{"formula": "La4AsPBr4", "sg": "C2/m", "xc": "r2SCAN+D3(BJ)", "mean bond length at the P site for 6-fold coordination [Å]": 2.957, "mean bond length at the As site for 6-fold coordination [Å]": 3.002}